Computed values

r2SCAN meta-GGA gives CoFeTa4 [I422] (remark: without LO-TO splitting) a highest zone-center phonon of 304 cm⁻¹.
HSE06 hybrid DFT gives TaVSi [P4/nmm] a theoretical band gap of 0.00 eV.
DFT (PBEsol) gives Pb5GeTe6 [C2/m] (remark: doubtful) a hole mass (harmonic mean over directions) of 0.096 m_e.
MVS gives rock-salt lanthanum nitride [Fm-3m] a theoretical smallest direct gap of 0.377 eV.
DFT (PBEsol) gives ThLi2Rb2O4 [C2/m] a static dielectric constant of 13.7.
DFT (PBEsol) predicts that CuLi4NBrCl [Imm2] has a lowest optical phonon at the zone centre (negative if imaginary) of 88.15 cm⁻¹.
rSCAN predicts that Al3Ga2PSb4 [R3m] has a theoretical smallest direct gap of 0.358 eV.
DFT-LDA gives niobium oxide diiodide [C2/m] (remark: doubtful: it includes the strain energy of another functional's geometry) a formation energy of -1.69 eV per atom.